DFT results

With LAK on r2SCAN geometries, we obtain for an O atom (bonded to 1 In and 2 Ga; 2.86 Å from the defect) at an O vacancy (charge 0; the missing O was bonded to 2 In and 1 Ga; nearest metals In at 1.8 Å, In at 2.3 Å, Ga at 2.6 Å, Ga at 3.0 Å and Ga at 3.3 Å) in a-InGaZnO (In:Ga:Zn = 3:2:1) (remark: such values missed their lab check; a learned potential made the glass; it may ionize in a larger cell) an oxygen-17 quadrupolar coupling C_Q of 5.49 MHz. With LAK on r2SCAN geometries, we obtain for an O atom (bonded to 3 Ga at 1.84 to 1.92 Å) (the 2nd highest in coupling of 3 such) in amorphous Ga2O3 (defect-free, quenched sample 4) (remark: such values missed their lab check; a learned potential made the glass) an oxygen-17 quadrupolar coupling C_Q of 3.82 MHz. Calculations on an O atom (bonded to 1 Ga and 2 Zn; 3.85 Å from the defect) at interstitial H (charge +1; as a hydroxyl; nearest metals Zn at 2.3 Å, Zn at 2.5 Å, In at 2.7 Å, Ga at 2.9 Å and Ga at 3.0 Å) in a-InGaZnO (In:Ga:Zn = 2:2:1) with r2SCAN meta-GGA (remark: such values missed their lab check; a learned potential made the glass; includes a lasting rearrangement of the glass) yield an oxygen-17 quadrupolar coupling C_Q of 2.69 MHz and a quadrupolar asymmetry parameter ηQ of 0.73. Calculations on an O atom (bonded to 2 Ga and 2 Zn; 3.02 Å from the defect) at interstitial H (charge +1; as a hydroxyl; nearest metals Zn at 2.3 Å, Zn at 2.4 Å, Ga at 2.5 Å, Zn at 2.5 Å and Zn at 2.6 Å) in amorphous Ga-Zn mixed oxide with a molar Ga-to-Zn ratio of 1:2 with r2SCAN meta-GGA (remark: such values missed their lab check; a learned potential made the glass) yield an oxygen-17 quadrupolar coupling C_Q of -2.60 MHz and a quadrupolar asymmetry parameter ηQ of 0.71. Calculations on an O atom (bonded to 1 In, 1 Ga and 2 Zn; 3.03 Å from the defect) at an O vacancy (charge +2; the missing O was bonded to 1 Ga and 3 Zn; nearest metals Zn at 2.2 Å, Zn at 2.4 Å, Ga at 2.4 Å, Zn at 2.6 Å and Ga at 3.1 Å) in amorphous In-Ga-Zn oxide (In:Ga:Zn = 1:1:4) with r2SCAN meta-GGA (remark: such values missed their lab check; a learned potential made the glass) yield an oxygen-17 quadrupolar coupling C_Q of -1.16 MHz and a quadrupolar asymmetry parameter ηQ of 0.32. With LAK on r2SCAN geometries, we obtain for an O atom (bonded to 2 In and 2 Zn; to 1 In and 2 Zn without the defect; 2.62 Å from the defect) at interstitial H (charge -1; as H on metal; nearest metals In at 1.8 Å, Zn at 2.3 Å, Zn at 2.6 Å, Zn at 2.7 Å and In at 3.2 Å) in amorphous In-Zn mixed oxide with a molar In-to-Zn ratio of 1:1 (remark: such values missed their lab check; a learned potential made the glass; usually not the lowest form at this charge) an oxygen-17 quadrupolar coupling C_Q of 1.67 MHz. With r2SCAN meta-GGA, we obtain for an O atom (bonded to 3 Ga; 2.89 Å from the defect) at interstitial H (charge +1; as a hydroxyl; nearest metals Ga at 2.2 Å, Zn at 2.4 Å, Zn at 2.5 Å, Zn at 2.6 Å and Ga at 2.7 Å) in amorphous Ga-Zn mixed oxide with a molar Ga-to-Zn ratio of 1:1 (remark: such values missed their lab check; a learned potential made the glass) an oxygen-17 quadrupolar coupling C_Q of 5.99 MHz and a quadrupolar asymmetry parameter ηQ of 0.14. Calculations on an O atom (bonded to 2 In and 1 Ga; 2.68 Å from the defect) at an O vacancy (charge 0; the missing O was bonded to 2 In and 1 Ga; nearest metals In at 2.4 Å, In at 2.5 Å, Ga at 3.1 Å, Ga at 3.4 Å and In at 3.5 Å) in a-InGaZnO₄ at a low density of 5.24 g/cm³ with LAK on r2SCAN geometries (remark: such values missed their lab check; a learned potential made the glass) yield an oxygen-17 quadrupolar coupling C_Q of 3.62 MHz. Calculations on an O atom (bonded to 2 In and 2 Ga at 1.88 to 2.38 Å) in amorphous In-Ga mixed oxide with a molar In-to-Ga ratio of 2:1 (quenched structure 1, no defects) with r2SCAN with semicore states (remark: such values missed their lab check; a learned potential made the glass) yield an oxygen-17 quadrupolar coupling C_Q of -2.08 MHz. With r2SCAN meta-GGA, we obtain for an O atom (bonded to 1 In and 3 Zn at 1.96 to 2.18 Å) in a-InGaZnO (In:Ga:Zn = 5:1:6) (quenched structure 4, no defects) (remark: such values missed their lab check; a learned potential made the glass) an oxygen-17 quadrupolar coupling C_Q of -1.62 MHz and a quadrupolar asymmetry parameter ηQ of 0.67. With LAK on r2SCAN geometries, we obtain for an O atom (bonded to 3 In and 1 Ga at 1.84 to 2.28 Å) in amorphous In-Ga-Zn oxide (In:Ga:Zn = 10:1:1) (defect-free, quenched sample 2) (remark: such values missed their lab check; a learned potential made the glass) an oxygen-17 quadrupolar coupling C_Q of 1.80 MHz. With HSE06 on r2SCAN geometries, we obtain for an O atom (bonded to 1 In, 1 Ga and 1 Zn; to 2 In, 1 Ga and 1 Zn without the defect; 3.15 Å from the defect) at an O vacancy holding one H (charge -1; as H on metal; the missing O was bonded to 3 In and 1 Zn; nearest metals In at 1.7 Å, Zn at 2.1 Å, In at 2.5 Å, In at 2.6 Å and In at 3.4 Å) in a-InGaZnO (In:Ga:Zn = 5:1:3) (remark: such values missed their lab check; a learned potential made the glass; it may ionize in a larger cell; metals trap two of the electrons, and in HSE06 such forms are almost never as stable as charge +1) an oxygen-17 quadrupolar coupling C_Q of 6.03 MHz.